{"formula": "InGaAl4N6", "sg": "#156", "xc": "DFT-PBEsol", "transverse acoustic velocity vT in polycrystalline form [km s⁻¹]": 4.632, "Debye temperature from elastic constants [K]": 682.2}
{"formula": "SnZr3CGe3", "sg": "#156", "xc": "DFT-r2SCAN", "atomic volume [Å3/atom]": 21}